Within PBE, Nb2PAsS6 [Cm] (in the unit cell of V2PAsS6) is found to have a D(E) averaged from about 0.2 eV below to about 0.2 eV above E_F of 0.603 states/eV per atom. BiGe2SbTe5 [P3m1] was studied in HSE03, where its calculated band gap equals 0.65 eV. Within PBE, a free-standing 2D crystal of CrOCl is found to have an electron affinity (EA) of 5.12 eV. Within PBEsol+D3(BJ), AuAg3In2 [P-6m2] (+2.4% equibiaxial strain in (0001)) is found to have a D(E) averaged from about 0.2 eV below to about 0.2 eV above E_F of 0.224 states/eV per atom.